Simulation summary

elementary step cyclo[CH<sub>2</sub>CH<sub>2</sub>CH<sub>2</sub>CH<sub>2</sub>CH<sub>2</sub>]* → cyclo[CH<sub>2</sub>CH<sub>2</sub>CH<sub>2</sub>CH<sub>2</sub>CH]* + H* on the Si/Ti-terminated Ti<sub>5</sub>Si<sub>3</sub>(0001) surface / rev-vdW-DF2 (remark: the program warned about an electronic state) / C-H bond length in the transition state (breaking bond) 1.46 Å / rigid-slab imaginary frequency at the first-order saddle point, given as a positive number 840 1/cm / net atomic Bader charges summed over the adsorbate in the transition state -0.55 e / zero-point vibrational energy correction to the forward reaction barrier -0.14 eV